rev-vdW-DF2//r2SCAN+rVV10 predicts that the reaction [C6H5O]* + MoCl5 → Cl* + [C6H5O]MoCl4 at a full inhibitor layer of phenol (bound by phenol + OH* → C6H5O* + H2O; 4.1 per nm²), less one molecule per cell, on amorphous SiO2 with 4.1 OH/nm² (1.45 nm² cell) (remark: not checked against measurements; one patch of a glass that a learned potential made; the slab has a lower form) has a reaction energy before product desorption, relative to the separated reactants of -0.48 eV and a net reaction energy with reactants and products at infinite separation of 0.37 eV.
optB88-vdW//r2SCAN+rVV10 predicts that the reaction O-H* + Hf(NEtMe)4 → O-Hf(NEtMe)3* + HNEtMe (Hf(NEtMe)4 = tetrakis(ethylmethylamido)hafnium) on amorphous HfO2 with 6.7 OH/nm² (1.19 nm² cell) (remark: not checked against measurements; crowded by its periodic images; one patch of a glass that a learned potential made) has a net reaction energy with reactants and products at infinite separation of -2.33 eV.
r2SCAN+rVV10 gives the reaction [C8H17O3P]H* + MoO2Cl2 → [C8H17O3P]MoOCl2(OH)* at a full inhibitor layer of octylphosphonic acid (bound by OctPO3H2 → PC8H18O3* + ½ H2; 5.0 per nm²), less one molecule per cell, on bare TiN(100) (1.78 nm² cell) (remark: not checked against measurements; its electronic state is in doubt) a reaction energy before product desorption, relative to the separated reactants of -1.95 eV.
rev-vdW-DF2//r2SCAN+rVV10 gives the reaction O-H* + Ru(chd)(CO)3 → O-Ru(CO)3(chd·H)* (Ru(chd)(CO)3 = tricarbonyl(1,3-cyclohexadiene)ruthenium) on native oxide of tungsten, modeled as amorphous WO3 with 4.1 OH per nm² (1.46 nm² cell) (remark: not checked against measurements; one patch of a glass that a learned potential made) a reaction energy before product desorption, relative to the separated reactants of -0.68 eV.
rev-vdW-DF2//r2SCAN+rVV10 gives the reaction MoO2Cl2 → MoOCl2* + O* at a full inhibitor layer of aniline (bound by aniline → C6H6N* + ½ H2; 3.3 per nm²) on bare Ru(10-10) slab (0.92 nm² cell) (remark: not checked against measurements; its electronic state is in doubt; r2SCAN+rVV10's magnetism here may be an artefact; the inhibitors move aside, over an unknown barrier) a reaction energy before product desorption, relative to the separated reactants of -1.32 eV.
r2SCAN+rVV10 gives the reaction MoF6 → MoF6* (between the inhibitors) at a full inhibitor layer of 3-hexyne (bound by hexyne → C6H9* + ½ H2; 3.3 per nm²) on bare Mo(110) slab (1.54 nm² cell) (remark: not checked against measurements) a reaction energy before product desorption, relative to the separated reactants of -1.89 eV.
r2SCAN+rVV10 gives the reaction [C6H6N]H* + Hf(NMe2)4 → [C6H6N]Hf(NMe2)3* + HNMe2 (Hf(NMe2)4 = tetrakis(dimethylamido)hafnium) at a full inhibitor layer of aniline (bound by aniline → aniline*; 0.9 per nm²) on non-crystalline Al2O3 with an areal fluorine density of 7.2 atoms nm⁻² (1.11 nm² cell) (remark: not checked against measurements; one patch of a glass that a learned potential made; the slab has a lower form) a reaction energy before product desorption, relative to the separated reactants of -1.59 eV and a net reaction energy with reactants and products at infinite separation of -0.67 eV.
rev-vdW-DF2//r2SCAN+rVV10 gives the reaction RuO4 → RuO3* + O* on bare Cu(100) (1.01 nm² cell) (remark: not checked against measurements; the path was followed in a higher electronic state) a ΔEr for forming the adsorbed products from the non-interacting reactants, with the surface annealed of -3.15 eV.
optB88-vdW//r2SCAN+rVV10 gives the reaction Ge-H* + Ru(dmbd)(CO)3 → Ge-Ru(CO)3(dmbd·H)* (Ru(dmbd)(CO)3 = tricarbonyl(2,3-dimethylbutadiene)ruthenium) on Si0.5Ge0.5(100)-(2×1), with one H on each dimer atom (1.22 nm² cell) (remark: not checked against measurements; one random arrangement of the alloy) a reaction energy before product desorption, relative to the separated reactants of -0.62 eV.
HSE06-D3(BJ)//r2SCAN+rVV10 gives the reaction Si-H* + HfCp(NMe2)3 → Si-Hf(NMe2)3* + CpH (HfCp(NMe2)3 = (cyclopentadienyl)tris(dimethylamido)hafnium) on Si(110), with one H on each top Si atom (1.25 nm² cell) (remark: not checked against measurements) a net reaction energy with reactants and products at infinite separation of 0.50 eV.
ωB97M-V//r2SCAN+rVV10 gives the reaction F* + Hf(OtBu)4 → OtBu* + HfF(OtBu)3 (Hf(OtBu)4 = tetrakis(tert-butoxo)hafnium) on a-Si3N4 surface at coverages of 4.3 nm⁻² for F and 4.3 nm⁻² for NH (1.16 nm² cell) (remark: not checked against measurements; its edge-sharing tetrahedra may be unusually reactive; one patch of a glass that a learned potential made; the slab has a lower form) a reaction energy before product desorption, relative to the separated reactants of -1.96 eV, a net reaction energy with reactants and products at infinite separation of -0.37 eV and a desorption energy of the gaseous by-product of 1.59 eV.
rev-vdW-DF2//r2SCAN+rVV10 predicts that the reaction [C6H6N]* + Si(OH)(OtBu)3 → OH* + [C6H6N]Si(OtBu)3* (Si(OH)(OtBu)3 = tris(tert-butoxy)(hydroxy)silane) at a full inhibitor layer of aniline (bound by aniline → C6H6N* + ½ H2; 2.7 per nm²), less one molecule per cell, on bare W(110) slab (1.48 nm² cell) (remark: not checked against measurements) has a reaction energy before product desorption, relative to the separated reactants of -0.48 eV.
rev-vdW-DF2//r2SCAN+rVV10 predicts that the reaction [C3H9O3Si]* + HfCl4 → Cl* + [C3H9O3Si]HfCl3* at a full inhibitor layer of trimethoxy(propyl)silane (bound by Si(nPr)(OMe)3 → SiC6H15O3* + ½ H2; 1.4 per nm²), less one molecule per cell, on bare Co(0001) slab (1.47 nm² cell) (remark: not checked against measurements) has a reaction energy before product desorption, relative to the separated reactants of -2.49 eV.
RPBE//r2SCAN+rVV10 predicts that the reaction C4H7O* + H2O → butanal + OH* at a full inhibitor layer of butanal (bound by butanal → C4H7O* + ½ H2; 5.4 per nm²) on bare Pt(111) slab (1.67 nm² cell) (remark: r2SCAN+rVV10 missed its lab check on layers' densities and losses; other bonds change too) has a net reaction energy with reactants and products at infinite separation of 0.77 eV and a desorption energy of the gaseous by-product of -1.04 eV.
r2SCAN+rVV10 gives the reaction [C2H5O]* + MoO2Cl2 → Cl* + [C2H5O]MoO2Cl at a full inhibitor layer of ethanol (bound by EtOH + OH* → C2H5O* + H2O; 3.4 per nm²) on amorphous MoO3 with 4.1 OH per nm² (a model of molybdenum's native oxide) (1.46 nm² cell) (remark: not checked against measurements; one patch of a glass that a learned potential made) a reaction energy before product desorption, relative to the separated reactants of -0.80 eV and a net reaction energy with reactants and products at infinite separation of 0.17 eV.
optB88-vdW//r2SCAN+rVV10 predicts that the reaction Ru(tmm)(CO)3 → C7H5O3Ru* + H* (by C-H scission; Ru(tmm)(CO)3 = tricarbonyl(trimethylenemethane)ruthenium) at a full inhibitor layer of (dimethylamino)trimethylsilane (bound by SiMe3(NMe2) → SiC5H14N* + ½ H2; 1.9 per nm²) on bare Ir(111) slab (1.59 nm² cell) (remark: not checked against measurements; the inhibitors move aside, over an unknown barrier) has a reaction energy before product desorption, relative to the separated reactants of -0.54 eV.